Simulation summary

a-Al2O3 (7.2 F/nm²), surface Al atom (bonded to 4 O; 2.7 Å below the surface's top heavy atom) by r²SCAN ΔSCF on r²SCAN+rVV10 geometries (remark: its lab check passed, but had no case like this; one small patch, and a learned potential made the glass; the surface is metastable, as it has a lower form) → core-level Al 2p3/2 binding-energy shift (relative to the substrate's own line) 0.35 eV, initial-state part of the Al 2p3/2 shift (relative to the substrate's own line) 0.13 eV, final-state (screening) part of the Al 2p3/2 shift (relative to the substrate's own line) 0.22 eV